DFT results

With DFT (PBEsol), we obtain for a sheet of In2TeSe an E_form of -0.36 eV/atom.

With PBE0, we obtain for Ti4Pb3BaO12 in I4mm (remark: doubtful: it includes the strain energy of another functional's geometry) an energy of mixing ΔE_mix (reference states: PbTiO3 and BaTiO3, both in space group P4mm) of 2.157 meV per atom.

With DFT (LDA), we obtain for the (11-20) surface of PtSeTe in P3m1 (5.9 Å film) (remark: doubtful: it includes the strain energy of another functional's geometry) a surface formation energy of 0.97 J/m².

Calculations on PtCs2Cl3I3 in R3m with DFT (PBE) yield a cell parameter a of 8.033 Å, a unit-cell edge length c of 19.37 Å, a calculated density of 4.364 g cm⁻³, an average distance from each atom to its closest neighbor of 2.813 Å and a minimum distance between any two atoms of 2.397 Å.